crystal & method & remark & barrier to pass through the sheet from where it lands [eV] \\
\hline
single Ru atom on suspended pristine single-layer 1H-WSe$_{2}$, 2% biaxial tension applied & rev-vdW-DF2 on r2SCAN+rVV10 geometries & not checked against measurements; a trap on the path costs more to leave & 0.52 \\
one Au atom on free-standing graphene with a single C vacancy, at 6% biaxial tension & rev-vdW-DF2 on r2SCAN+rVV10 geometries & not checked against measurements; leaving the opening costs more & 0.70 \\